Computed values

r²SCAN run on ordered CsAgSe0.5Te0.5 (#99) finished: atomic volume = 33.4 Å^3/atom
SevenNet-0+D3(BJ) (machine-learned potential) run on LuSc3S4F4 (#107) finished: polycrystalline transverse sound velocity = 2.973 km/s, Debye temperature from elastic constants = 411.8 K
HSE06 run on HfFe2Pd9 (#164) (remark: not the ground state) finished: DOS within ~0.4 eV of EF = 0.318 states/eV per atom, spin polarization near the Fermi level = -10.61 %, highest spin moment of any atom = 3.919 μB, formation energy referenced to the Pm-3m phases of FePd3 and HfPd3 = 0.748 meV atom⁻¹
r²SCAN run on In2AlGaTe4 (P1) finished: heat of formation = -0.37 eV atom⁻¹
HSE06 run on KNaTiWN4 (#82) finished: atomic volume = 16.1 Å^3/atom
LDA run on LiCuTe (#216) finished: computed band-gap energy = 0.78 eV
rev-vdW-DF2 run on Au3VTe4 (P-43m) finished: computed minimum direct band gap = 0.750 eV
LAK run on ordered VW0.5Mo0.5 (#225), at 3 GPa finished: atomic volume = 14.7 Å^3/atom
rVV10 run on ordered Al0.75Ga0.25Te0.5Se0.25S0.25 (#8) finished: heat of formation = -0.57 eV atom⁻¹
LDA (VWN) run on YCu2Si2 (#139) finished: DOS within ~0.2 eV of EF = 0.236 states/eV per atom
r²SCAN run on V2AlC (R-3m) finished: (ρλ)_c = 10.45 10⁻¹⁶ Ω m²
MACE-MPA-0 (machine-learned potential) run on BaPO3 (C2/m) finished: atomic volume = 14.1 Å^3/atom
GGA-PBEsol run on VAl (#63) finished: atomic volume = 14.1 Å^3/atom
revTPSS run on ordered HfTiAs0.5Sb0.5 (#107) finished: DOS within ~0.4 eV of EF = 0.621 states/eV per atom
r²SCAN+SOC run on KRbLaYTe4 (#10), -1.6% biaxial strain in the (001) plane finished: strain energy Es = 3.579 meV atom⁻¹, direction-averaged in-plane stress σip (positive for tension) = -0.941 GPa
r²SCAN+rVV10 run on Sc3InO (#221) finished: atomic volume = 17.3 Å^3/atom
HSE06+BSE run on ScSbF6 (#12), on the lattice of InSbF6 finished: binding energy of the first direct exciton = 0.966 eV, spectral position of the lowest-energy bright exciton = 4.699 eV, n at 589 nm including e–h interaction = 1.743
GGA-PBEsol run on Rb2TeO4 (rubidium tellurate) (#121) (remark: doubtful) finished: hole eff. mass (directional harmonic avg.) = 8.761 m0
r²SCAN run on LaAu3Cu2 (#191) finished: D_calc = 12.55 g cm⁻³, average nearest-neighbour interatomic distance = 2.731 Å, lattice parameter along the a axis = 5.630 Å, unit-cell edge length c = 4.129 Å, mean distance between the gold site and the 8 closest atoms = 2.721 Å
GGA-PBEsol run on Li4RaSb2 (R-3m), +1% biaxial strain in the (0001) plane finished: atomic volume = 25.3 Å^3/atom
r²SCAN run on La2AlCd (#65) finished: lattice parameter along the a axis = 5.379 Å, b = 5.381 Å, unit-cell edge length c = 8.016 Å, D_calc = 5.971 g cm⁻³, average nearest-neighbour interatomic distance = 3.324 Å, average distance from Cd to its 14 nearest neighbors = 3.613 Å
GGA-PBEsol run on ordered LaRuSi0.5Ge0.5 (#74) finished: bulk modulus B0 = 79 GPa
r²SCAN+rVV10 run on TiCoZn (#63), on the lattice of ZrCoZn finished: DOS within ~0.2 eV of EF = 0.528 states/eV per atom
HSE03 run on Hf4Ti4BiAsSb2 (#38) finished: DOS within ~0.4 eV of EF = 0.508 states/eV per atom